PET-OMAD-S (machine-learned potential) predicts that AsMg2P3Si2 (C2) has a Hill shear modulus of 27.12 GPa, a Young's modulus (Voigt–Reuss–Hill average) of 71.99 GPa, a maximum zone-centre vibrational frequency of the computational cell of 473.3 cm-1, a ΔE_mix vs. I-42d MgSiP2 and I-42d MgSiAs2 of 1.224 meV per atom, a Poisson's ratio (Hill) of 0.327 and a polycrystalline longitudinal sound velocity of 6.307 km/s.

DFT (PBEsol) gives MoSi2V3 (Fmm2) an electron-phonon resistivity at 300 K of 62 micro-ohm cm.

WC predicts that Mg4SSe2Te (Pmm2) has a Hill shear modulus of 13.56 GPa, a Young's modulus (Voigt–Reuss–Hill average) of 37.00 GPa, a Poisson's ratio (Hill) of 0.365, a polycrystalline longitudinal sound velocity of 4.505 km/s and a shear sound speed (polycrystalline) of 2.078 km/s.

HSE06 hybrid DFT gives Hg4LaCd (P4/mmm) a formation energy per atom of -0.3 eV per atom.